Computed values

## clean Ru(0001), reaction Ru(dmbd)(CO)3 → Ru(dmbd)(CO)2* + CO* (Ru(dmbd)(CO)3 = tricarbonyl(2,3-dimethylbutadiene)ruthenium) at a full inhibitor layer of bis(dimethylamino)dimethylsilane (bound by SiMe2(NMe2)2 → SiC6H17N2* + ½ H2; 1.9 per nm²), 10 Pa gas pressure, 1.57 nm² cell
transition-state theory on optB88-vdW//r2SCAN+rVV10 results
remark: not checked against measurements; from a constrained structure, not a true saddle; the inhibitors move aside, over an unknown barrier; the top may be a constrained point on the way into the layer; with estimated vibrations
log₁₀ of the net reaction rate per surface site (s⁻¹) at 150 °C, side reactions ignored: -11.2
log₁₀ of the net reaction rate per surface site (s⁻¹) at 250 °C, side reactions ignored: -9.5
log₁₀ of the net reaction rate per surface site (s⁻¹) at 350 °C, side reactions ignored: -8.4

## gaseous Ga(C4H11N)H3 (C4H11N has SMILES CC(C)(C)N), from the crystal with space group Pnma, 4 formula units per primitive cell
rev-vdW-DF2 results
permanent dipole moment: 5.21 D
average Ga-N bond distance: 2.163 Å